ωB97M-V//r²SCAN+rVV10 run on SiH2(NHtBu)2 adsorbed on amorphous SiO2 with 4.1 Si-CH3 per nm², molecularly adsorbed at 0.69 per nm² (remark: not checked against measurements; one small patch, and a learned potential made the glass) finished: energy of adsorption, negative when adsorption is favorable = -0.74 eV